First-principles data

## sapphire (Al2O3), magnesium-for-aluminum substitution next to a germanium-for-aluminum substitution, charge -1, spin 1/2, about C3 symmetry, nucleus: Mg with 6 O at 1.95 to 2.11 Å, part of the defect, 2.72 Å from the atom with the most spin
HSE06 results
remark: this charge is never the stable one; the isotropic part lacks core polarization
isotropic hyperfine constant a(²⁵Mg): 0.39 MHz
anisotropic ²⁵Mg hyperfine coupling constant b (A∥ = a + 2b): -0.11 MHz

## MgO (space group Fm-3m), Li on Mg's site next to interstitial H, charge -1, spin 1/2, about C3v symmetry, nucleus: Mg with 6 O at 1.98 to 2.12 Å, 3.62 Å from the atom with the most spin, mean of 3 alike
DD-PBE0 on HSE06 geometries results
remark: this charge is never the stable one; the isotropic part lacks core polarization
isotropic hyperfine constant a(²⁵Mg): -2.40 MHz
anisotropic ²⁵Mg hyperfine coupling constant b (A∥ = a + 2b): -0.31 MHz

## AlN, titanium-for-aluminum substitution next to a magnesium-for-aluminum substitution, charge -1, spin 1/2, about Cs symmetry, nucleus: Mg with 4 N at 2.01 to 2.07 Å, part of the defect, 3.0 Å from the atom with the most spin
HSE06 results
remark: the isotropic part lacks core polarization
isotropic hyperfine constant a(²⁵Mg): 0.23 MHz
anisotropic ²⁵Mg hyperfine coupling constant b (A∥ = a + 2b): -0.17 MHz